Simulation summary

When the ZrPtGe(110) surface (space group F4̄3m, no. 216) (10.8 Å thick) is calculated with DFT-r2SCAN (remark: doubtful: it includes the strain energy of another functional's geometry), the surface energy per unit area is 2.08 J m-2.
When the NaAgO(110) surface (space group F4̄3m, no. 216) (4.0 Å thick) is calculated with RPBE (remark: doubtful: it includes the strain energy of another functional's geometry), the surface energy per unit area is 0.30 J m-2.
We ran DFT-PBE on the HfTiO₄(010) surface (space group P2₁2₁2, no. 18) (7.6 Å thick) and found that its electron affinity (EA) is 3.85 eV.
When ScTaC₂ (space group R3̄m, no. 166) is calculated with PET-MAD-S 1.6 (machine-learned potential), the V/N is 11.8 Å3/atom.